Computed values

Formula	Case	Theory	Remark	Result
surface reaction H$_{2}$* + O* → OH* + H* on the Ru(10$\bar{1}$1) surface	-	RPBE//rev-vdW-DF2	-	activation barrier from the separately adsorbed reactants 1.07 eV
amorphous-phase SiO$_{2}$	one NH3 molecule, at the minimum-energy site of one simulation cell, centre 2.22 Å from the closest atom of the guest-free glass, closest contact N···Si = 2.02 Å	r²SCAN+rVV10	not checked against measurements; a learned potential made the glass	solution energy (from the free gas, negative if bound) -0.64 eV; zero-point correction to the solution energy 0.16 eV